PBEsol predicts that an ordered alloy with niobium at a site fraction x = 1/16 on the tungsten sublattice of W (Im-3m, No. 229) (neutral W15Nb cell of symmetry Pm-3m, in tension along [100], other stresses relaxed) (remark: not checked against measurements; earlier instabilities weren't tested; too small to tell from the k-mesh's error) has a relative change in ideal tensile strength (ITS) compared with the undoped material of 1.3 %.